Calculated properties

| Crystal | Space group | Method | Result |
|---|---|---|---|
| Hf5NiSn3 | P6_3/mcm, hexagonal | r2SCAN | Hf 5d PDOS per atom integrated over occupied states 3.2; occupied Hf 5d band center relative to the Fermi level -2.02 eV; Ni 3d PDOS per atom integrated over occupied states 8.8; occupied Ni 3d band center relative to the Fermi level -2.33 eV; Sn 5s PDOS per atom integrated over occupied states 1.3; occupied Sn 5s band center relative to the Fermi level -8.05 eV |
| Zn2GaTaN4 | Pmn2_1, orthorhombic | r2SCAN | Ta 5d PDOS per atom integrated over occupied states 2.8; normalized first moment of the occupied Ta 5d projected density of states about the VBM -3.14 eV; N 2p PDOS per atom integrated over occupied states 4.4; normalized first moment of the occupied N 2p projected density of states about the VBM -2.52 eV |